Computed values

compound	symmetry	method	result
Mo4Rh8Co3Ni	Cm	DFT-PBEsol	magnetic moment 0.13 μ_B/atom
rhombohedral Kr (krypton)	R-3m	r²SCAN+D3(BJ)-ATM+SOC	volume 46.6 Å³ per atom